At the PET-OMat-S+D3(BJ) (machine-learned potential) level, O3 Sn1 Sr1(11-20) surface (space group R-3c) (8.6 Å thin film) shows a surface energy of 1.3 J/m2.
At the LDA level, C1 Ge1 Si2 (space group Pmc21) shows a density of states within about 0.4 eV of the Fermi level of 0.096 states/eV per atom.
According to PBEsol, Ba1 K1 Sb1(110) surface (space group F-43m) (8.6 Å thin film) has a surface energy of 0.4 J/m2.
At the r²SCAN level, Mn (space group P63/mmc) shows a lattice constant a of 2.460 Å and a lattice constant c of 11.94 Å.
According to MACE-MPA-0 (machine-learned potential), a neutral silicon-on-tin antisite (next to 1 Ge, 2 Si and 1 Sn) in ordered Si0.5Ge0.125Sn0.375 (space group Pmm2) (supercell size: 32 atoms, reference: pure elements) has a defect formation energy of -0.1 eV.
At the SevenNet-l3i5+D3(BJ) (machine-learned potential) level, MgCd2Cl6 (space group C2/m) shows a bulk modulus of 21 GPa.
According to HSE06, Pd2 Pt3(110) surface (space group I4/mmm) (5.8 Å thin film) has a calculated band gap of 0.0 eV.
At the HISS level, a neutral vacancy on the bismuth sublattice in Bi1 Mg1 Pt6 (space group P4/mmm) (32-atom supercell) shows a density of states within about 0.4 eV of the Fermi level of 0.525 states/eV per atom.